Computed values

clean Ru(0001) compared with amorphous HfO2 with an OH density of 6.7 nm⁻², initial uptake of trichloro(cyclopentadienyl)hafnium after the inhibitor (dimethylamino)trimethylsilane (100 Pa; a full layer wherever it stays), under 10 Pa of precursor by transition-state theory on rev-vdW-DF2//r2SCAN+rVV10 (no better than guessing on published processes) (remark: this method missed its lab check on sticking probabilities; first steps on ideal surfaces, not a film's selectivity; one patch of a glass that a learned potential made; this approach missed its lab check on selectivity; uptake on HfO2 is rough; uptake on Ru(0001) is rough) => log10 of the relative uptake rate on Ru(0001) versus HfO2 at 150 °C 0.3